Task: estimate the r2SCAN+rVV10 result for tetragonal Be2MgSe4Zn [I-4].
Answer: formation energy -1.01 eV per atom

Task: estimate the r²SCAN result for tetragonal Nb4O [I4/mmm].
Answer: formation energy -0.83 eV per atom

Q: What does r²SCAN give for trigonal Au6C8Nb3V9 [P31m]?
A: The formation energy is -0.48 eV per atom.

Q: What does r²SCAN give for ZrGe2 [P6222]?
A: The formation energy is -0.51 eV per atom.

Q: What does r²SCAN give for rhombohedral Al2C2Ta2Zr [R-3m]?
A: The formation energy is -0.58 eV per atom.

Q: What does r²SCAN give for pure-silica zeolite A (SiO2)?
A: The formation energy is -3.00 eV per atom.
Measurements on SiO2 (α-quartz) find a formation enthalpy of -910.7 kJ/mol (298 K, assessed for consistency with phase equilibria).

Q: What does r²SCAN give for W9As [P4/nmm]?
A: The formation energy is 0.03 eV per atom.

Task: estimate the r2SCAN+rVV10 result for triclinic As5Ga13O32 [P-1].
Answer: formation energy -1.87 eV per atom

Q: What does r²SCAN give for triclinic Ag7Al8INiTe15 [P1]?
A: The formation energy is -0.38 eV per atom.

Q: What does r2SCAN+rVV10 give for tetragonal germanium monosulfide (GeS) [P4_2/n]?
A: The formation energy is -0.23 eV per atom.
Measurements on GeS (Pnma) find a formation enthalpy of -69 kJ/mol (298 K).

Task: estimate the r²SCAN result for orthorhombic BeF4Hg [Cmcm].
Answer: formation energy -2.54 eV per atom

Task: estimate the r²SCAN result for Ta3Ru [Pm-3n].
Answer: formation energy -0.30 eV per atom

Q: What does r²SCAN give for monoclinic S6Ta2W [C2/m]?
A: The formation energy is -1.02 eV per atom.

Task: estimate the r2SCAN+rVV10 result for monoclinic In6IrLi9MgPd7 [P2].
Answer: formation energy -0.51 eV per atom

Task: estimate the r2SCANh result for tetragonal magnesium sulfide (MgS) [P4/m].
Answer: formation energy -1.66 eV per atom
When MgS (rock salt, Fm-3m) is measured, the formation enthalpy is -346 kJ/mol.

Task: estimate the r2SCAN+rVV10 result for VS [C2/m].
Answer: formation energy -1.24 eV per atom
In the lab, VS (B8, P63/mmc) shows a formation enthalpy of -188 kJ/mol (298 K).

Task: estimate the r2SCANh result for triclinic Ga14In13P27Sn2 [P1] (no spin).
Answer: formation energy -0.40 eV per atom

Q: What does r²SCAN give for cubic Be15Co8Ti6 [Fm-3m]?
A: The formation energy is -0.28 eV per atom.

Task: estimate the r²SCAN result for In2Mo5O10 [P-1].
Answer: formation energy -1.86 eV per atom

Task: estimate the r2SCAN+rVV10 result for monoclinic Ga2InTe3 [C2/m].
Answer: formation energy -0.40 eV per atom

Q: What does r²SCAN give for Zn3Re4Si5O6N10 [R3m] (no spin)?
A: The formation energy is -1.16 eV per atom.

Q: What does r2SCAN+rVV10 give for triclinic MoRbSe32Sn30 [P1]?
A: The formation energy is -0.48 eV per atom.

Q: What does r2SCAN+rVV10 give for monoclinic Bi6Na5Te12 [P2/m]?
A: The formation energy is -0.57 eV per atom.

Task: estimate the r²SCAN result for trigonal Ir2Mo2NOs [P3m1].
Answer: formation energy -0.29 eV per atom